r²SCAN predicts that Cu as a dilute alloying solute in Y-Ni-Al compound YNi2Al3 in P6/mmm (remark: it replaces Ni) has a dissolution energy at saturation of -0.02 eV and a misfit volume ΔV of 2.5 Å³ per solute atom. r²SCAN predicts that Cu as a dilute alloying solute in tungsten carbide (W2C) in P-31m (remark: it replaces W) has a dissolution energy at saturation of 1.08 eV and a misfit volume ΔV of -1.5 Å³ per solute atom. r²SCAN+rVV10 gives Ge as a dilute alloying solute in hafnium telluride (HfTe3) in P21/m (remark: it replaces Hf) a dissolution energy at saturation of 1.40 eV and a misfit volume ΔV of 8.1 Å³ per solute atom. r²SCAN gives Nb as a dilute alloying solute in fluorite-type CoSi2 (remark: it replaces Si) a dissolution energy at saturation of 1.58 eV and a misfit volume ΔV of 8.9 Å³ per solute atom.